formula, space group, method, AMSET-predicted Seebeck coefficient α at n_h = 10¹⁹ cm⁻³ and T = 900 K [μV K⁻¹], polar optical phonon scattering rate of holes in the pure crystal at 900 K [per ps], ratio of POP to total scattering rate for holes in the pristine crystal at T = 900 K [%], "σ (p = 10¹⁹ cm⁻³, 900 K, AMSET) [S/cm]"
ordered Sn0.5Ge0.5Te, Pmc21, "AMSET without the carriers' screening of phonons (r2SCAN's bands fitted to HSE06's, with spin-orbit coupling)", 415, 139.6, 81, 23